4H-silicon carbide [P6₃mc], Ta-on-C substitution, 4H structure, tantalum relaxes away from the quasi-cubic carbon site, net charge +2, 1 electron unpaired; r2SCAN; distance r(Ta–Si) to the 4th nearest Si (counting atoms neighbouring Ta or its site before relaxation): 2.65 Å; Ta–Si bond-stretching force constant (4th closest Si atom among the neighbours of Ta and of its original site): 5.7 eV/Å²
zinc-blende cadmium telluride [F4̄3m], complex of a missing Cd atom and a Cl-on-Te substitution, charge -1, C3v symmetry, atom: the defect's Cl, with 3 Cd as neighbours; HSE06 at r2SCAN's lattice; Einstein frequency along the stiffest axis (all other atoms fixed, 64-site supercell, single k-point): 129 cm^-1
V_O near the a-Al₂O₃/a-SiO₂ interface, 2.6 Å into the a-Al₂O₃ from interface 1; TASK (remark: one site in one model; includes a wider rearrangement of the stack; the same calculation in HSE06 missed its lab check); (0/-2) charge transition level above the VBM of amorphous Al₂O₃: 4.84 eV
free-standing puckered GeS ML with Al at one Ge site; dielectric-dependent range-separated hybrid r2SCAN (remark: such values missed their lab check); (+1/0) level relative to the valence band maximum: 1.37 eV; (+1/0) level's depth below the conduction band minimum: 2.09 eV; vacuum-referenced (+1/0) charge transition level: -4.77 eV; (0/−1) level relative to the valence band maximum: 2.25 eV; (0/−1) level's depth below the conduction band minimum: 1.21 eV; vacuum-referenced (0/-1) charge transition level: -3.89 eV
α-cristobalite SiO₂(101) with a single-silanol density of 4.9 nm⁻², band of the antisymmetric Ta-O stretch of OH bonded to Ta (mixed with the bend of OH bonded to Ta; one mode per cell) at the reacting site before the step Ta-O-H* + HfCl4 → Ta-O-HfCl3* + HCl (earlier: TaCl5 binds at O-H and loses Cl as HCl, then H2O replaces the grafted group's Cl with OH, releasing HCl (four times)), supercell cross-section 1.6 nm²; PBEsol (remark: such values missed their lab check in r2SCAN+rVV10); harmonic normal-mode frequency: 522 cm^-1
2-atom Mg cluster on the bare ZrN(100) surface, minimum-energy configuration found, non-reacted with the surface; PBEsol (remark: the same calculation in r2SCAN+rVV10 missed its lab check); energy gain per atom on clustering of isolated adatoms (positive if clustering is favorable): 0.21 eV; adatom detachment energy (one atom, final state an isolated adatom): 0.43 eV; energy per atom above the bulk-metal reference: 0.43 eV; cluster binding energy per atom with respect to atoms in vacuum (> 0 if bound): 1.28 eV
one Hf atom filling a monovacancy 5.2 Å beneath the Mo(111) surface; rev-vdW-DF2; vertical position of Hf above the clean surface's outermost atoms: -5.14 Å; Hf displacement from the ideal lattice site: 0.06 Å; distance between Hf and the closest Mo atom: 2.70 Å; AIM atomic charge q_Hf: 0.99 e; maximum host-atom displacement: 0.08 Å
amorphous InGaZnO4 of low density (5.24 g/cm³), O atom (neighbours Ga at 1.84 Å (which has 4 O), Zn at 1.99 Å (4 O), In at 2.11 Å (5 O), In at 2.61 Å (4 O); 3.28 Å from the defect) at an O vacancy with one H 2.6 Å away (charge -1; as H on metal; the missing O was bonded to 2 In and 2 Zn; the metals nearest to the vacant site are In at 1.6 Å, In at 2.0 Å, Zn at 2.2 Å, Zn at 2.3 Å and Ga at 3.4 Å); HSE06 ΔSCF on r2SCAN geometries (remark: not checked against measurements; a learned potential made the glass; metals trap two of the electrons, and in HSE06 such forms are almost never as stable as charge +1; without the cell's charged background, about 0.2 eV higher per unit of positive charge); XPS chemical shift ΔEb of the O 1s level relative to its mean in the defect-free film: -0.48 eV
a-In–Ga–Zn–O with cation ratio In:Ga:Zn = 3:1:1, O atom (neighbours Zn at 1.98 Å (which has 5 O), Zn at 2.08 Å (6 O), In at 2.14 Å (5 O), In at 2.18 Å (5 O)), no defects, quench #8, broadening = 1 eV, energy calibrated to expt. ZnO peak; LAK with a full core hole on r2SCAN geometries (remark: not checked against measurements; a learned potential made the glass); X-ray absorption cross-section σ at O K-edge peak 1 of 4: 0.79 Mb; O K-edge XAS intensity at the top of peak 2 of 4 (as a cross section): 0.83 Mb; oxygen K-edge X-ray absorption cross section at peak 3 of 4: 0.56 Mb; O K-edge NEXAFS peak height (absolute cross section, 4th of 4 peaks): 0.35 Mb
amorphous In-Ga-O with In:Ga = 1:2, Ga atom (bonded to 5 O; 3.38 Å from the defect) at interstitial H (charge -1; as a hydroxyl; nearest metals Ga at 2.4 Å, Ga at 2.4 Å, Ga at 2.5 Å, Ga at 2.7 Å and In at 2.9 Å); r2SCAN (remark: not checked against measurements; a learned potential made the glass; metals trap two of the electrons, and in HSE06 such forms are almost never as stable as charge +1; includes a lasting rearrangement of the glass; without the cell's charged background, about 0.2 eV higher per unit of positive charge; with the core hole its sign may differ); ΔEB(Ga 1s, initial state) with respect to the pristine-film Ga average: -0.14 eV; initial-state chemical shift of the Ga 1s XPS binding energy from the same atom's defect-free value: 0.05 eV
interstitial H near the interface of HfO2 on Ge(001), 7.0 Å into the Ge from interface 1, the upper (001) face of Ge against HfO2, bonded to 2 Ge at charge +1, bonded to 1 Ge at charge -1; r2SCAN (remark: one site in one model; the same calculation in HSE06 missed its lab check); effective correlation energy U for defect charge q = 0: -0.20 eV
hydroxylated m-ZrO₂(1̄11) at a bridging OH coverage of 4.5 nm⁻², C atom (bonded to 3 H and C) of intact adsorbed BuOH, surface concentration Γ = 0.75 nm⁻²; HSE06 ΔSCF on r2SCAN+rVV10 geometries (remark: not checked against measurements; a bond of the surface opens); core-level C 1s binding-energy shift (relative to C bonded to 3 H and C in gaseous BuOH): -0.65 eV
a shorted capacitor of polar (Pca21) Hf0.5Zr0.5O2 (001) between Ti-ended TiN(111) electrodes, 8 cation planes thick, ordered alloy, rock-salt TiN strained to fit the film, abrupt single-domain model, polarization counted from cubic fluorite, with Pt in place of the metal of the electrode's first plane at its top interface, at the top electrode; PBEsol on r2SCAN+rVV10 geometries (remark: the same calculation in r2SCAN+rVV10 missed its lab check; an electrode reconstructed; includes any change in the interface's bonding); Φn(P away from electrode) − Φn(P toward electrode): -0.20 eV
a single Ir adatom at an A step (with a square microfacet) of Re(0001); r2SCAN+rVV10; relative energy of the lower-edge step site (terrace = 0): -1.326 eV
beta-gallium oxide [C2/m], Se-on-O substitution, O site, CN = 3 (Ga), d_avg = 1.91 Å, M = 0 μB (q = +2), 1 μB (q = +1); HISS (remark: a lower electronic state was found; one charge is never the lowest (negative U); such values missed their lab check); Franck–Condon energy EFC in final charge state +2, from the ground-state geometry of initial charge state +1: 2.77 eV; Franck–Condon energy EFC in final charge state +1, from the ground-state geometry of initial charge state +2: 2.51 eV
MgZnO₂(Pmc21):Al_Zn 12.5%, 2.6×10²¹ cm⁻³, ordered alloy, periodic dopants in charge state q = 0, undoped lattice parameters from r2SCAN, w/o SOC; r2SCAN (remark: the same calculation in HSE06 missed its lab check); EF − EV: 4.198 eV; optical band gap widening: 1.566 eV; m*_opt (electrons): 0.607 m_e; bare plasma frequency ωp: 2.45 eV